1. InScF₆ (space group R3̄, no. 148), gap: HSE06, wavelength: 589, thickness: 500: r2SCAN+rVV10 with independent particles and HSE06's gap, at 589 nm index of refraction at 589 nm 1.49, double refraction for 589 nm light 0.009